DFT results

| Compound | System | Functional | Remark | Result |
|---|---|---|---|---|
| clean amorphous Al₂O₃ surface | etch step COF2(g) → COF (on 1 Al and 1 O) + F (on 1 Al), with the surface's O-Al parted (COF2 breaking its C-F bond), 1.11 nm² surface cell | r²SCAN+rVV10 | not checked against measurements; one patch of a glass that a learned potential made; the adsorbed state is a chemically bound adduct; the path starts from an adduct | pre-reaction adsorption energy (negative = favorable) -1.79 eV |
| pristine anatase TiO₂(001) | etch step *TiCl3 + HCl(g) → *TiCl3-Cl + H (on 1 Cl) (HCl splitting its H-Cl bond; once the site has reacted with 3 HCl), 1.28 nm² surface cell | rev-vdW-DF2//r²SCAN+rVV10 | not checked against measurements; the surface is metastable, as it has a lower form | pre-reaction adsorption energy, negative for a bound state -0.35 eV |
| adsorbate-free, SrO-terminated (001) slab of tetragonal SrTiO₃ | etch step CF3I(g) → CF3 (on 1 O and 2 Sr) + I (on 2 Sr), with the surface's Ti-O, Sr-O and Sr-O parted (CF3I breaking its C-I bond), 1.21 nm² surface cell | rev-vdW-DF2//r²SCAN+rVV10 | not checked against measurements | pre-reaction adsorption energy, negative for a bound state -0.88 eV; E(product) − E(separated reactants) -3.32 eV |
| clean rutile-type GeO₂(110) | etch step PF3(g) → F (on 1 Ge) + PF2 (on 1 O) (PF3 breaking its P-F bond), 1.07 nm² surface cell | RPBE//r²SCAN+rVV10 | not checked against measurements; sensitive to the slab's thickness | pre-reaction adsorption energy (negative = favorable) 0.23 eV; E(product) − E(separated reactants) -0.34 eV |
| pristine GaSb(110) | etch step NF3(g) → F (on 1 Ga) + NF2 (on 1 Sb) (NF3 breaking its N-F bond), 1.58 nm² surface cell | HSE06-D3(BJ)//r²SCAN+rVV10 | not checked against measurements | pre-reaction adsorption energy (negative = favorable) -0.15 eV; E(product) − E(separated reactants) -1.96 eV |
| non-crystalline SiO₂ with free OH at an areal density of 1.4 nm⁻² | etch step (*O)3SiF + HF(g) → (*O)2SiF2 + *OH (HF breaking the Si-O back bond, with a neighbouring group of the surface as the proton's relay), fourfold-coordinated Si, initially 1.58 Å from F and 1.63/1.63/1.65 Å from its O neighbors, 1.63 Å bond dissociates, 1.45 nm² simulation cell | RPBE//r²SCAN+rVV10 | not checked against measurements; one patch of a glass that a learned potential made; one site of one small amorphous model; the surface is metastable, as it has a lower form | pre-reaction adsorption energy (negative = favorable) -0.31 eV; product energy relative to the separated reactants at the best site found -1.53 eV |
| Si(100)-(2×1), with one Cl on each dimer atom | etch step (*Si)SiCl3 + Br(g) → *Si• + SiBrCl3(g) (Br• breaking the last Si-Si back bond; once the site has reacted with 2 Cl2), 1.18 nm² cell | r²SCAN+rVV10 | not checked against measurements; includes the strain of a crowded layer; without the halogen atom's spin-orbit coupling | pre-reaction adsorption energy, negative for a bound state -0.29 eV; energy change of reaction, separated reactants to products after desorption -3.85 eV |
| Ge(110) surface with each topmost Ge atom bonded to one F atom | etch step (*Ge)(*GeF)GeF2 + HF(g) → (*GeF)GeF3 + *GeH (HF breaking the Ge-Ge back bond; once the site has reacted with 1 F2), 1.36 nm² surface cell | HSE06-D3(BJ)//r²SCAN+rVV10 with a ωB97M-V cluster correction | not checked against measurements | pre-reaction adsorption energy (negative = favorable) -0.38 eV; E(product) − E(separated reactants) -0.38 eV |
| Cl-covered Ge(001)-2×1 | reaction GeCl2(g) + Cl* → GeCl3* (insertion in a surface bond) at a surface Sn atom next to Ge, 2.56 nm² surface cell | rev-vdW-DF2//r²SCAN+rVV10 | not checked against measurements | adsorption energy prior to reaction, negative for binding -0.41 eV; energy of the product relative to the separated reactants -0.46 eV |
| (0001)-oriented β-Si₃N₄ covered by NH₂ and NH species at respective areal densities of 6.0 and 6.0 per nm² | etch step (*N)2(*NH)SiBr + HF(g) → (*N)2(*NH)SiF + HBr(g) (HF replacing Br), 1.50 nm² surface cell | r²SCAN+rVV10 | not checked against measurements | pre-reaction adsorption energy (negative = favorable) -0.82 eV |
| β-ZrF₄(100) with one added ZrF₄ unit | ligand transfer F* + SnCl4 → Cl* + SnFCl3, which hands Cl to the added Zr atom (originally bonded to 6 F), 1.54 nm² surface cell | rev-vdW-DF2//r²SCAN+rVV10 | not checked against measurements | pre-reaction adsorption energy, negative for a bound state -0.34 eV; energy change of reaction, separated reactants to products after desorption 0.63 eV; reaction energy from the separated reactants to the adsorbed products, before desorption -0.24 eV; E_des(product) 0.86 eV |
| amorphous AlOF | ligand transfer F* + Al(C2H5)3 → C2H5* + AlF(C2H5)2, which hands C2H5 to a top Al atom (originally bonded to 4 F and 2 O), 1.39 nm² cell | RPBE//r²SCAN+rVV10 | not checked against measurements; one site of one small amorphous model; the starting site has a lower form | pre-reaction adsorption energy, negative for a bound state 0.34 eV; energy change of reaction, separated reactants to products after desorption 0.73 eV; reaction energy from the separated reactants to the adsorbed products, before desorption 0.16 eV; E_des(product) 0.57 eV |
| ZrO₂(1̄11) (monoclinic, fluorinated surface, 18.0 F/nm²) | ligand transfer F* + AlCl(CH3)2 → Cl* + AlF(CH3)2, which hands Cl to a top Zr atom (originally bonded to 5 F and 3 O; already with 2 Cl in place of as many F), 1.33 nm² surface cell | HSE06-D3(BJ)//r²SCAN+rVV10 | not checked against measurements; the starting surface has a lower form; the surface is metastable, as it has a lower form | pre-reaction adsorption energy, negative for a bound state -1.53 eV; reaction energy from the separated reactants to the adsorbed products, before desorption -1.06 eV |
| HfF₄(100) | ligand transfer F* + AlCl2(CH3) → Cl* + AlFCl(CH3), which hands Cl to a top Hf atom (originally bonded to 6 F), 1.52 nm² surface cell | rev-vdW-DF2//r²SCAN+rVV10 | not checked against measurements | pre-reaction adsorption energy, negative for a bound state -1.41 eV; energy change of reaction, separated reactants to products after desorption -0.01 eV; reaction energy from the separated reactants to the adsorbed products, before desorption -1.53 eV; E_des(product) 1.53 eV |
| clean rutile-type SnO₂(110) | etch step *SnF + HF(g) → *SnF-F + H (on 1 O) (HF splitting its H-F bond; once the site has reacted with 1 HF), 1.29 nm² surface cell | RPBE//r²SCAN+rVV10 | not checked against measurements; sensitive to the slab's thickness | pre-reaction adsorption energy (negative = favorable) -0.55 eV; E(product) − E(separated reactants) -0.05 eV |
| 4H-SiC(0001) with every top-layer Si capped by one H | reaction Si-H* + InMe3 → Si-InMe2* + CH4 (ligand exchange on a hydrogen-ended surface), 0.98 nm² supercell | rev-vdW-DF2//r²SCAN+rVV10 | not checked against measurements; on the hexagonally stacked one of this polytype's two terraces | adsorption energy prior to reaction (negative values indicate binding) -0.40 eV; final-state energy with the by-product desorbed, referenced to the isolated reactants -0.91 eV; reaction energy from isolated reactants to adsorbed products (before desorption) -1.05 eV; ΔE_des (gaseous product) 0.14 eV |
| single-layer h-BN | reaction H2O → OH* + H* (dissociative adsorption), 1.35 nm² supercell | HSE06-D3(BJ)//r²SCAN+rVV10 | not checked against measurements | adsorption energy prior to reaction (negative values indicate binding) -0.13 eV; energy of reaction from isolated reactants to product 1.15 eV |
| OH-covered bixbyite Y₂O₃(111), bridging OH site density 3.1 per nm² | reaction O-H* + ZnEt2 → O-ZnEt* + C2H6 (first ligand exchange), 1.94 nm² surface cell | r²SCAN+rVV10 | not checked against measurements | adsorption energy prior to reaction, negative for binding -1.45 eV; energy change on going from the separated reactants to the separated products -1.28 eV; reaction energy from separated reactants to adsorbed products, before desorption -1.51 eV; energy required to desorb the gaseous product 0.23 eV |
| LiF(100) | ligand transfer F* + AlCl2(CH3) → Cl* + AlFCl(CH3), which hands Cl to a top Li atom (originally bonded to 5 F), 1.18 nm² surface cell | HSE06-D3(BJ)//r²SCAN+rVV10 | not checked against measurements | pre-reaction adsorption energy, negative for a bound state -1.89 eV; energy change of reaction, separated reactants to products after desorption -0.07 eV; reaction energy from the separated reactants to the adsorbed products, before desorption -1.90 eV; E_des(product) 1.83 eV |
| MgF₂(110) | ligand transfer F* + AlCl2(CH3) → Cl* + AlFCl(CH3), which hands Cl to a top Mg atom (originally bonded to 5 F), 1.58 nm² surface cell | HSE06-D3(BJ)//r²SCAN+rVV10 | not checked against measurements | pre-reaction adsorption energy, negative for a bound state -2.31 eV |
| CoCl2(10-14) with one added CoCl2 unit | ligand transfer Cl* + Hhfac → hfac* + HCl, which hands hfac to the added Co atom (originally bonded to 4 Cl), 1.49 nm² cell | rev-vdW-DF2//r²SCAN+rVV10 | not checked against measurements | pre-reaction adsorption energy, negative for a bound state -0.87 eV; energy change of reaction, separated reactants to products after desorption -0.46 eV; reaction energy from the separated reactants to the adsorbed products, before desorption -0.66 eV; E_des(product) 0.20 eV |
| fluorinated bixbyite In2O3(111), with 3.4 F per nm² | ligand transfer F* + HI → I* + HF, which hands I to a top In atom (originally bonded to 3 O and 3 F), 1.78 nm² cell | rev-vdW-DF2//r²SCAN+rVV10 | not checked against measurements; the reagent may bind far more strongly at the surface's O | pre-reaction adsorption energy, negative for a bound state -0.25 eV |
| ZnF2(110) | ligand transfer F* + Sn(acac)2 → acac* + SnF(acac), which hands acac to a top Zn atom (originally bonded to 5 F), 1.65 nm² cell | ωB97M-V//r²SCAN+rVV10 | not checked against measurements | pre-reaction adsorption energy, negative for a bound state -2.26 eV; energy change of reaction, separated reactants to products after desorption -0.69 eV |
| amorphous GaF3 | ligand transfer F* + Si(CH3)4 → CH3* + SiF(CH3)3, which hands CH3 to a top Ga atom (originally bonded to 5 F), 1.39 nm² cell | r²SCAN+rVV10 | not checked against measurements; one site of one small amorphous model | pre-reaction adsorption energy, negative for a bound state -0.53 eV; reaction energy from the separated reactants to the adsorbed products, before desorption -1.01 eV; E_rxn for the most stable form of the surface found, isolated reactants to isolated products -1.27 eV |
| Si₀.₅Ge₀.₅(100)-(2×1) surface, each dimer atom capped by one Cl | etch step (*Ge)2(*GeCl)SiCl + Cl(g) → (*Ge)(*GeCl)SiCl2 + *Ge• (Cl• breaking the Si-Ge back bond, from the Si side), initial bond lengths at one Si site: Si–Cl 2.04 Å, Si–Ge 2.38, 2.39, 2.46 Å, cell area 1.22 nm² | HSE06-D3(BJ)//r²SCAN+rVV10 | not checked against measurements; one random arrangement of the alloy; without the halogen atom's spin-orbit coupling | pre-reaction adsorption energy, negative for a bound state -0.24 eV |